amorphous Ga2O3, Ga atom (neighbours O at 1.84, 1.86, 1.87 and 1.87 Å; nearest metal Ga at 2.89 Å; 6.69 Å from the defect) at an O vacancy holding one H (charge 0; as H on metal; the missing O was bonded to 3 Ga; nearest metals Ga at 2.0 Å, Ga at 2.1 Å, Ga at 2.1 Å, Ga at 3.0 Å and Ga at 3.2 Å)
functional: r2SCAN meta-GGA
remark: not checked against measurements; a learned potential made the glass; this method's Ga and In couplings were 30 to 70% too small in two measured radicals; the isotropic part lacks core polarization; this form is never the stable one in HSE06
Ga-69 isotropic HFCC: 70.0 MHz
⁶⁹Ga principal hyperfine coupling (smallest in magnitude): 67.7 MHz
⁶⁹Ga hyperfine coupling Ayy (intermediate-magnitude principal value): 67.9 MHz
principal ⁶⁹Ga HFCC (largest in magnitude): 74.5 MHz

P diffusion along the coincidence interface of Ru(0001) with Si-terminated 3C-SiC(111), matched at 4:3 surface cells, rotated by 30°, SiC strained by 1.4% and 1.4%
functional: RPBE
remark: the same calculation in r2SCAN missed its lab check; an idealized interface
energy penalty for substitutional occupancy by P relative to its most stable state there: 0.00 eV
relative energy of the substitutional P–vacancy pair on Ru sites, referenced to the most stable P state there: 1.49 eV
relative energy of the P interstitial or interstitialcy, referenced to the most stable P state there: 1.48 eV

clean rutile SnO2(110) slab, ordered monolayer of the sulfonic acid C4H10O3S (R-SO3H → RSO3* + H*, R = butyl, H* on a surface anion)
functional: BEEF-vdW on rev-vdW-DF2 geometries
remark: this kind of calculation missed its lab check; sensitive to the slab's thickness; at one density or more, not every molecule is bonded to the surface
grafting density giving the lowest per-molecule energy (of 2.33, 3.11 and 4.66): 2.33 molecules/nm²

beta-Si3N4, Ti_Si-V_N pair, charge +3, on the N site with 3 Si at 1.73 Å, atom: Ti with 4 N at 1.85 to 2.27 Å, part of the defect
functional: HSE06 ΔSCF on r2SCAN geometries
remark: such values missed their lab check, which had only other elements
Ti 2p XPS chemical shift vs. Ti on the Si site (q = 0): 1.98 eV

Al(CH3)2 + RuF5 → Al(CH3)2F + RuF4 reaction with all species adsorbed on Al/Ru-terminated RuAl(110)
functional: optB88-vdW//rev-vdW-DF2
remark: the same calculation in rev-vdW-DF2 missed its lab check
transition-state energy relative to the separately adsorbed reactants: 0.25 eV

Si3H8* → SiH3SiH2SiH2* + H* step on Si-terminated CoSi2(111) at a CH2CHCH2 precoverage of 6.3 nm⁻², 1.12 nm² cell
functional: harmonic transition-state theory on RPBE//rev-vdW-DF2
remark: the surface itself rearranges; the barrier may be too high, as the path starts above the reactants' lowest state; the layer rearranges into a higher form than its reference, and a lower one may exist; the search may have missed a lower arrangement of the layer; a lower path may have been missed; only an estimate, as no saddle converged; the reactant is unbound in this method, so this means little
log10 of the forward rate constant in s⁻¹ at 200 °C: -12.3
log10 of the forward rate constant in s⁻¹ at 300 °C: -8.5
log10 of the forward rate constant in s⁻¹ at 400 °C: -5.7

vapor-phase conversion of MoF5 and SiH(CH3)3 into MoHF4 and SiF(CH3)3 by exchange of ligands
functional: PW6B95-D3(BJ)//ωB97X-D3(BJ)
remark: not checked against measurements
enthalpy of reaction at 298 K: -64.9 kJ mol⁻¹

amorphous In-Ga oxide (In:Ga = 1:1), Ga atom (bonded to 4 O and 1 H; to 4 O without the defect; 1.71 Å from the defect) at an O vacancy holding one H (charge +1; as H on metal; the missing O was bonded to 3 Ga; nearest metals Ga at 1.7 Å, Ga at 2.0 Å, Ga at 2.3 Å, Ga at 3.3 Å and In at 3.5 Å)
functional: r2SCAN meta-GGA
remark: such values missed their lab check; a learned potential made the glass
NQCC C_Q for Ga-71: -21.1 MHz
EFG asymmetry parameter η: 0.79

In2O3:Se (Ia-3, 6.25% of In sites, [Se] = 1.9×10²¹ cm⁻³), periodic array of neutral dopants, site beside 6 O, at the undoped r2SCAN lattice, site symmetry 1, no spin-orbit coupling
functional: LAK on r2SCAN geometries
remark: the same calculation in HSE06 missed its lab check; another form is close in energy, and other methods may prefer it
calculated Δ(EC − EV) on doping for the host-like band edges: 0.376 eV

ferroelectric orthorhombic HfO2, point defect Mn_i, in the growth that favours it most, with chemical potentials relative to the elements of 0 eV for Mn
functional: r2SCAN with HSE06 band edges
remark: a lower state may be missing; not checked against measurements
formation energy in the +3 charge state with the Fermi level at the valence band maximum: -5.40 eV
formation energy in the +2 charge state with the Fermi level at the valence band maximum: -2.85 eV
formation energy in the +1 charge state with the Fermi level at the valence band maximum: 0.69 eV
formation energy in the 0 charge state with the Fermi level at the valence band maximum: 4.98 eV
formation energy in the -1 charge state with the Fermi level at the valence band maximum: 9.41 eV
formation energy in the -2 charge state with the Fermi level at the valence band maximum: 14.74 eV

amorphous In-Ga-Zn oxide (In:Ga:Zn = 2:1:2), Zn atom (bonded to 4 O; 3.40 Å from the defect) at interstitial H (charge -1; as H on metal; nearest metals Ga at 1.6 Å, Ga at 1.9 Å, Zn at 3.1 Å, In at 3.1 Å and Ga at 3.4 Å)
functional: LAK on r2SCAN geometries
remark: such values missed their lab check; a learned potential made the glass; usually not the lowest form at this charge; includes a lasting rearrangement of the glass
⁶⁷Zn quadrupolar coupling constant C_Q: 35.2 MHz

Al(CH3CH(CH2)CH3)(dmap) adsorbed on Al/Cu-terminated η2-CuAl(001) (axes b < c < a), dmap: 1-dimethylamino-2-propoxide
functional: rev-vdW-DF2
net charge of the adsorbed species by Bader analysis: -0.54 e
ΔΦ (after minus before adsorption) at one adsorbate per 1.48 nm²: -1.21 eV
largest harmonic frequency of the adsorbed species: 3057 cm^-1

a-Y2Si2O7, reaction Si-O + NH3 → Si-NH2 + H-O of one molecule with one Si-O bond, at one 1.64 Å bond picked as typical, with the attacked Si bonded to 4 O, and the leaving O to 2 Si and 1 Y at angles of 101° and 121° to the bond
functional: transition-state theory on r2SCAN+rVV10
remark: not checked against measurements; a learned potential made the glass; other bonds change too; the search is unsure in glasses with a metal; the highest of 2 saddles; rough, as the saddle's unstable mode wasn't resolved; no tunnelling or back reaction
log₁₀ k (k in s⁻¹, from the reactant complex, 400 °C): 11.5
log₁₀ k (k in s⁻¹, from the reactant complex, 900 °C): 12.2

Pd_Co in CoSi(100) (Co/Si-terminated, site depth 0.9 Å)
functional: r2SCAN+rVV10 on rescaled rev-vdW-DF2 geometries
remark: the same calculation in rev-vdW-DF2 missed its lab check on pure metals; the slab may have a lower magnetic state; the clean slab may be magnetic
Pd-on-Co substitutional formation energy E_form with chemical potentials from the elemental solids (Co ferromagnetic): 0.00 eV

CH3 adsorbed on Rh(100), 1.16 nm² cell
functional: rev-vdW-DF2
work function Φ at 0.9 nm⁻²: 5.13 eV
mean Bader partial charge summed over each adsorbate, at 0.9 adsorbates per square nanometer: -0.17 e
work function Φ at 3.4 nm⁻²: 4.58 eV
mean Bader partial charge summed over each adsorbate, at 3.4 adsorbates per square nanometer: -0.19 e
work function Φ at 5.2 nm⁻²: 4.37 eV
mean Bader partial charge summed over each adsorbate, at 5.2 adsorbates per square nanometer: -0.21 e

a-Al2O3 with OH coverage of 7.2 nm⁻², Hf atom (bonded to 4 O, and to 2 O of the surface) of intact adsorbed Hf(OtBu)4, coverage 0.45 per nm²
functional: r2SCAN ΔSCF on r2SCAN+rVV10 geometries
remark: not checked against measurements; one small patch, and a learned potential made the glass; the surface is metastable, as it has a lower form; partly dissociated, with a bond stretched by over 18%; a bond of the surface opens; less sure for a transition metal in a compound
core-level Hf 4f7/2 binding-energy shift (relative to Hf bonded to 4 O in gaseous Hf(OtBu)4): 0.47 eV
initial-state part of the Hf 4f7/2 shift (relative to Hf bonded to 4 O in gaseous Hf(OtBu)4): 1.19 eV
final-state (screening) part of the Hf 4f7/2 shift (relative to Hf bonded to 4 O in gaseous Hf(OtBu)4): -0.72 eV